Computed values

alpha-cristobalite SiO2 (101) surface carrying 4.9 × 10¹⁴ single silanols/cm², band of the Si-O stretch of OH bonded to Si (mixed with the motion of the slab's own bonds; bend of OH bonded to Si; 5 modes per cell) at the reacting site before the step Hf-O-H* + TiCl4 → Hf-O-TiCl3* + HCl (earlier: HfCl4 binds at O-H and loses Cl as HCl, then H2O replaces the grafted group's Cl with OH, releasing HCl (three times)), 1.6 nm² cell / DFT-PBEsol (remark: not checked against measurements) / I_IR per cell (E ⊥ surface) 240 km/mol